Simulation summary

With HSE, we obtain for PtGeS3 (space group Pnma) a calculated band gap of 0.6 eV. With HSE, we obtain for rhombohedral MgZrN$_2$ (space group R$\bar{3}$m) a calculated band gap of 2.0 eV. Calculations on monoclinic RbKAuBi (space group P2$_1$/m) with HSE yield a calculated band gap of 1.4 eV. With HSE, we obtain for monoclinic ZnGeSb$_2$ (space group P2$_1$/c) a calculated band gap of 0.0 eV. Calculations on tetragonal CsHgF$_2$ (space group P$\bar{4}$m2) with HSEsol yield a calculated band gap of 1.9 eV. With r²SCAN, we obtain for tetragonal MnFe$_3$N$_4$ (space group I$\bar{4}$2m) a calculated band gap of 0.0 eV. Calculations on monoclinic Mg$_4$(BH$_4$)(BO$_3$)$_2$F (space group P2) with r2SCAN+rVV10 yield a calculated band gap of 5.3 eV. Calculations on tetragonal MgZn$_3$Se$_4$ (space group I$\bar{4}$2m) with HSE yield a calculated band gap of 2.6 eV. Calculations on monoclinic BeAl$_2$S$_4$ (space group Pc) with r2SCANh yield a calculated band gap of 4.6 eV. With r²SCAN, we obtain for alpha-Al2S3 (space group P61) a calculated band gap of 3.4 eV. Experiment gives Al2S3 (P61) a band gap of 4.1 eV (α, 300 K). With HSE, we obtain for tetragonal BaCuTeF (space group P4/nmm) a calculated band gap of 1.9 eV. Measurements on it find a band gap of 2.3 eV (P4/nmm, 298 K, bulk). With HSE, we obtain for monoclinic Ag$_{26}$W$_7$O$_{34}$ (space group P2) a calculated band gap of 1.5 eV. With r2SCAN+rVV10, we obtain for trigonal NbGaSbO5 (space group P-3m1) a calculated band gap of 0.0 eV. With r2SCAN+rVV10, we obtain for monoclinic AgAuCF$_6$ (space group P2$_1$) a calculated band gap of 0.0 eV. Calculations on orthorhombic Ag$_2$SeO$_4$ (space group Fddd) with HSE yield a calculated band gap of 2.4 eV. Calculations on orthorhombic MgAl$_2$SiO$_6$ (space group Cmcm) with r²SCAN yield a calculated band gap of 5.9 eV.